1. monoclinic NaSH [P21/m, No. 11]: the RPA on formation and cohesion (on PBEsol's orbitals) E_coh (RPA) 2.84 eV per atom, random-phase-approximation (RPA) formation energy -0.83 eV per atom; vs experiment: NaSH (trigonal, R-3m): formation enthalpy = -236 kJ/mol (298 K)
2. monoclinic La2SbO3(BO3) [Pm, No. 6]: DFT-PBE theoretical band-gap energy 2.56 eV
3. tetragonal ScTi4PdBi2 [I4/mcm, No. 140]: DFT-PBE enthalpy of formation -0.23 eV per atom
4. orthorhombic CsOH·6H2O [Pmm2, No. 25]: r²SCAN+rVV10 D_calc 2.46 g/cm^3, ΔE vs. competing phases 27 meV per atom, cohesion energy 3.56 eV per atom
5. monoclinic FeF3·2H2O [C2/m, No. 12]: r²SCAN+U+rVV10 D_calc 2.66 g/cm^3, ΔE vs. competing phases 19 meV per atom
6. tetragonal BaGa2O4 [I-4, No. 82]: DFT-r2SCAN volume 16.6 Å³/atom
7. rhombohedral Ni9O8F2 [R-3m, No. 166]: r²SCAN+U volume 9.6 Å³/atom
8. tetragonal CsHfF5 [P4/mmm, No. 123], element: F, site: F1: BSE on r²SCAN BSE depth of the lowest-energy F K-edge XAS peak below the CBM 3.5 eV, F K-edge XLD 3.313 Mb